{"compound": "methylated amorphous SiO2 (a model of SiOCH), with 2.8 Si-CH3 and 1.4 OH per nm²", "system": "bis(ethylcyclopentadienyl)ruthenium adsorbed on a full inhibitor layer of tris(dimethylamino)(methyl)silane (bound by SiMe(NMe2)3 + H* → SiC5H15N2* + C2H7N; 0.7 per nm²), 1.45 nm² cell, gas at 10 Pa", "method": "transition-state theory on HSE06-D3(BJ)//r2SCAN+rVV10", "remark": "not checked against measurements; one patch of a glass that a learned potential made; the slab may have a lower form; with estimated vibrations", "log10 θ_mol,eq (fractional, non-reactive) at 250 °C": -7.6}
{"compound": "clean W(110) surface", "system": "trimethylamine adsorbed, supercell area 1.13 nm², p_gas = 10 Pa", "method": "transition-state theory on r2SCAN+rVV10", "log10 θ_mol,eq (fractional, non-reactive) at 250 °C": -0.2}
{"compound": "amorphous HfO2 with 6.7 OH per nm²", "system": "bis(cyclopentadienyl)dimethylhafnium adsorbed on a full inhibitor layer of bis(dimethylamino)dimethylsilane (bound by SiMe2(NMe2)2 + H* → SiC4H12N* + C2H7N; 1.7 per nm²), 1.19 nm² cell, gas at 10 Pa", "method": "transition-state theory on ωB97M-V//r2SCAN+rVV10", "remark": "not checked against measurements; one patch of a glass that a learned potential made; with estimated vibrations", "log10 θ_mol,eq (fractional, non-reactive) at 250 °C": -7.5}
{"compound": "bare Ru(0001)", "system": "trimethylaluminium adsorbed on a full inhibitor layer of (dimethylamino)trimethylsilane (bound by SiMe3(NMe2) → SiC5H14N* + ½ H2; 1.9 per nm²), less one molecule per cell,, 1.57 nm² cell, gas at 10 Pa", "method": "transition-state theory on optB88-vdW//r2SCAN+rVV10", "remark": "not checked against measurements; with estimated vibrations", "log10 θ_mol,eq (fractional, non-reactive) at 250 °C": 0.0}